DFT results

## clean (100) surface of TiN, reaction WF6 → WF5* + F* at a full inhibitor layer of butanethiol (bound by BuSH → C4H9S* + ½ H2; 5.6 per nm²), 1.78 nm² cell
r2SCAN+rVV10 results
remark: not checked against measurements; an unconfirmed saddle; other bonds change too; the inhibitors move aside, over an unknown barrier; the reference layer relaxed to a lower form
transition-state level, with the zero of energy at the separated reactants: 0.94 eV
change in transition-state energy on inhibition, inhibited minus uninhibited, most favourable site on each surface: 4.07 eV

## displacement of one H2O from aqueous [Y(H2O)8]³⁺ by HPO4²⁻ to form [Y(HPO4)(H2O)7]⁺, ligand, in any protonation state: phosphate
r2SCAN-D4/SMD//B3LYP-D4 with 12 explicit outer waters results
remark: the same calculation in ωB97M-V/SMD missed its lab check; the method's mean absolute error on like measurements is 1.9 log units
log10 of the complex formation constant at 25 °C: 8.6

## amorphous In-Zn oxide (In:Zn = 1:1), O atom (bonded to 3 In and 1 Zn; 3.30 Å from the defect) at an O vacancy (charge 0; the missing O was bonded to 2 In and 1 Zn; nearest metals Zn at 1.7 Å, In at 1.7 Å, In at 2.1 Å, In at 3.2 Å and In at 3.4 Å)
r2SCAN meta-GGA results
remark: such values missed their lab check; a learned potential made the glass
C_Q (e²qQ/h) of ¹⁷O: 1.60 MHz
quadrupolar asymmetry parameter η_Q: 0.46

## gaseous CFI3⁺, doublet, rearranged, cation of: fluorotriiodomethane
ωB97X-D3(BJ) results
zero point energy (ZPE): 0.235 eV
min. harmonic vib. freq.: 95 cm⁻¹
largest harmonic wavenumber: 1168 cm⁻¹

## clean Cu(111) surface, reaction Ta(NMe2)5 → Ta(NMe2)4* + NMe2* (Ta(NMe2)5 = pentakis(dimethylamido)tantalum) at a full inhibitor layer of acetylacetone (enol) (bound by Hacac → C5H7O2* + ½ H2; 2.7 per nm²), 1.48 nm² cell
r2SCAN+rVV10 results
remark: not checked against measurements; an unconfirmed saddle; the inhibitors move aside, over an unknown barrier
transition-state level, with the zero of energy at the separated reactants: 1.69 eV
activation energy from the adsorbed state: 2.37 eV
change in transition-state energy on inhibition, inhibited minus uninhibited, most favourable site on each surface: 1.79 eV

## bare CoSi2(111), ending in a Si-Co-Si trilayer, C atom (bonded to O and Co, and to Co of the surface) of intact adsorbed CoCp(CO)2, coverage 0.91 per nm²
r2SCAN on r2SCAN+rVV10 geometries results
remark: partly dissociated, with a bond stretched by over 18%
ground-state Bader charge of C: 0.72 e
Bader charge of C with the core hole (hole charge included): 0.03 e
core-hole-induced increase in the adsorbate's Bader electron count (overestimates CT): 1.04

## bare AlN(10-10), etch step *NH2 + *NH → *N + NH3(g) (NH3 forming from NH2 and a neighbouring NH; once the site has reacted with 3 HCl), 0.93 nm² cell
r2SCAN+rVV10 results
remark: not checked against measurements; a better way to the gas may need less; the initial surface may have a lower form
overall barrier including desorption (largest rise from any state to a later one): 4.49 eV

## polar orthorhombic (Pca21) Hf0.5Zr0.5O2 with Ga on 3.12% of the cation sites and F on 1.56% of the anion sites, stress-free, one quasi-random Zr16Hf15GaO63F cell
r2SCAN+rVV10 results
effective coordination number of Ga: 5.0
mean bond length around Ga: 1.992 Å
effective coordination number of Hf: 6.7
mean bond length around Hf: 2.132 Å
effective coordination number of Zr: 6.7
mean bond length around Zr: 2.142 Å